DFT results

Sr2MnCoO6 [P4/mmm], -1% biaxial strain in the (110) plane / PET-OMat-S (machine-learned potential) / average volume per atom: 11.5 Å^3/atom
Ti₃HfO₈ [P2, No. 3] / optB88-vdW (remark: doubtful: it includes the strain energy of another functional's geometry) / ΔE_f: -3.50 eV/atom
Ni12LiAl3 [P4/mmm] / PET-OMat-S (machine-learned potential) / B_0: 171 GPa
NbTaC [P3m1, No. 156] / PW91 (remark: doubtful) / mean Fermi velocity ⟨v_F⟩: 3.092 10⁵ m/s
Ga₄TeSe₃ [P3m1, No. 156], +1% equibiaxial strain in (0001), other strain components zero / HSE06@PBE / calculated E_g^dir: 0.883 eV
CsSbF6 [R-3] / PBE+D3(BJ) (remark: doubtful) / directionally averaged hole effective mass (harmonic mean): 7.952 mₑ
AlIn₂Cu₃O₆ [C2/m, No. 12] / DFT (PBE) / conduction-band effective mass: 0.49 mₑ
Zn₂CdMg₃O₆ [Cm, No. 8], under uniaxial strain of -3% in the [010] direction / DFT (PBEsol) (remark: doubtful: the differences between the cells may be largely numerical noise or rounding) / conduction-band effective mass: 0.25 mₑ
NbSiCSn [P3m1, No. 156] / rev-vdW-DF2 / theoretical density: 6.268 g cm⁻³ / ⟨d_NN⟩: 2.273 Å / lattice parameter a: 3.152 Å / c: 23.24 Å / average distance from the Nb site to its first coordination shell: 3.012 Å
CdS [P6₃mc, No. 186], at the lattice parameters of CdSe / HSE06@PBE / calculated band gap: 1.60 eV; vs expt.: unstrained CdS (P63mc): band gap 2.42 eV (bulk)
6H-ZnSe [P6₃mc, No. 186], under uniaxial strain of -1.5% in the [11̄00] direction / RPBE / conduction-band effective mass: 0.11 mₑ; vs expt.: unstrained ZnSe (phase not stated): electron mass 0.16 m_e (4.2 K, photoluminescence)
BaSrO2 [R-3m] / DFT (PBEsol) / average volume per atom: 18.9 Å^3/atom
1T-NbTe2 [P-3m1], +1.5% biaxial strain in the (0001) plane / SCAN / density of states within about 0.2 eV of the Fermi energy: 0.617 states/eV per atom / mean Fermi velocity ⟨v_F⟩: 4.706 10⁵ m/s
GaCuMg₄O₆ [P2/m, No. 10] / r2SCAN meta-GGA / calculated band gap: 0.82 eV
PbHfSr₂O₆ [P4/m, No. 83] / r²SCANh / calculated band gap: 2.37 eV
NiLiSbO₄ [Imma, No. 74] / r2SCAN meta-GGA / maximum site-projected spin moment: 1.660 μB